First-principles data

tetragonal HfVSi in P4/nmm, tetragonal, r2SCAN-relaxed structure
functional: r2SCAN+SOC + Boltzmann transport with a constant relaxation time
remark: the same calculation in r2SCAN missed its lab check on Hall coefficients for a constant mean free path; so anisotropic that a polycrystal's value can lie far from the mean
ordinary weak-field Hall coefficient at 295 K (negative if electron-like) (field along a): 2.59 ×10⁻¹⁰ m³/C
ordinary weak-field Hall coefficient at 295 K (negative if electron-like) (field along c): -0.111 ×10⁻¹⁰ m³/C
ordinary weak-field Hall coefficient at 295 K (negative if electron-like) (averaged over directions): 1.69 ×10⁻¹⁰ m³/C

ZrMoGe in Pnma, r2SCAN structure, axes b < a < c
functional: LAK + Boltzmann transport with a constant relaxation time
remark: the same calculation in r2SCAN missed its lab check on Hall coefficients for a constant mean free path; a component's sign depends on the scattering that is assumed
ordinary weak-field Hall coefficient at 295 K (negative if electron-like) (field along a): 0.084 ×10⁻¹⁰ m³/C
ordinary weak-field Hall coefficient at 295 K (negative if electron-like) (field along b): -7.07 ×10⁻¹⁰ m³/C
ordinary weak-field Hall coefficient at 295 K (negative if electron-like) (field along c): 1.76 ×10⁻¹⁰ m³/C
ordinary weak-field Hall coefficient at 295 K (negative if electron-like) (averaged over directions): -1.74 ×10⁻¹⁰ m³/C

tetragonal SrPdGe₃ in I4mm, tetragonal, r2SCAN-relaxed structure
functional: LAK + Boltzmann transport with a constant mean free path
remark: the same calculation in r2SCAN missed its lab check; a component's sign depends on the scattering that is assumed
ordinary weak-field Hall coefficient at 295 K (negative if electron-like) (field along a): -0.850 ×10⁻¹⁰ m³/C
ordinary weak-field Hall coefficient at 295 K (negative if electron-like) (field along c): 2.69 ×10⁻¹⁰ m³/C
ordinary weak-field Hall coefficient at 295 K (negative if electron-like) (averaged over directions): 0.331 ×10⁻¹⁰ m³/C

YNiGa in Pnma, r2SCAN structure, axes b < a < c
functional: r2SCAN+SOC + Boltzmann transport with a constant mean free path
remark: the same calculation in r2SCAN missed its lab check; a component's sign depends on the scattering that is assumed
ordinary weak-field Hall coefficient at 295 K (negative if electron-like) (field along a): -1.76 ×10⁻¹⁰ m³/C
ordinary weak-field Hall coefficient at 295 K (negative if electron-like) (field along b): -6.17 ×10⁻¹⁰ m³/C
ordinary weak-field Hall coefficient at 295 K (negative if electron-like) (field along c): -0.618 ×10⁻¹⁰ m³/C
ordinary weak-field Hall coefficient at 295 K (negative if electron-like) (averaged over directions): -2.85 ×10⁻¹⁰ m³/C

trigonal Ta₂N in P3̄m1, trigonal, r2SCAN-relaxed structure
functional: LAK + Boltzmann transport with a constant mean free path
remark: the same calculation in r2SCAN missed its lab check
ordinary weak-field Hall coefficient at 295 K (negative if electron-like) (field along a): -0.643 ×10⁻¹⁰ m³/C
ordinary weak-field Hall coefficient at 295 K (negative if electron-like) (field along c): -1.69 ×10⁻¹⁰ m³/C
ordinary weak-field Hall coefficient at 295 K (negative if electron-like) (averaged over directions): -0.993 ×10⁻¹⁰ m³/C

Rh5Si3 in Pbam, r2SCAN structure, axes c < a < b
functional: r2SCAN + Boltzmann transport with a constant relaxation time
remark: this method missed its lab check on Hall coefficients for a constant mean free path
ordinary weak-field Hall coefficient at 295 K (negative if electron-like) (field along a): 1.13 ×10⁻¹⁰ m³/C
ordinary weak-field Hall coefficient at 295 K (negative if electron-like) (field along b): 1.83 ×10⁻¹⁰ m³/C
ordinary weak-field Hall coefficient at 295 K (negative if electron-like) (field along c): 0.046 ×10⁻¹⁰ m³/C
ordinary weak-field Hall coefficient at 295 K (negative if electron-like) (averaged over directions): 1.00 ×10⁻¹⁰ m³/C

B19 MoRh in Pmma, orthorhombic, relaxed using the r2SCAN functional, b the shortest axis and c the longest
functional: PBEsol + Boltzmann transport with a constant mean free path
remark: the same calculation in r2SCAN missed its lab check; the lattice has imaginary phonons at 295 K in one or more functionals
ordinary weak-field Hall coefficient at 295 K (negative if electron-like) (field along a): 1.76 ×10⁻¹⁰ m³/C
ordinary weak-field Hall coefficient at 295 K (negative if electron-like) (field along b): 1.91 ×10⁻¹⁰ m³/C
ordinary weak-field Hall coefficient at 295 K (negative if electron-like) (field along c): 0.701 ×10⁻¹⁰ m³/C
ordinary weak-field Hall coefficient at 295 K (negative if electron-like) (averaged over directions): 1.46 ×10⁻¹⁰ m³/C

tetragonal RhGa₃ in P4₂/mnm, tetragonal, r2SCAN-relaxed structure
functional: r2SCAN + Boltzmann transport with a constant mean free path
remark: this method missed its lab check; a component's sign depends on the scattering that is assumed; the bands' parts of the mean Hall coefficient nearly cancel, so unequal scattering could change even its sign
ordinary weak-field Hall coefficient at 295 K (negative if electron-like) (field along a): 8.17 ×10⁻¹⁰ m³/C
ordinary weak-field Hall coefficient at 295 K (negative if electron-like) (field along c): -26.4 ×10⁻¹⁰ m³/C
ordinary weak-field Hall coefficient at 295 K (negative if electron-like) (averaged over directions): -3.37 ×10⁻¹⁰ m³/C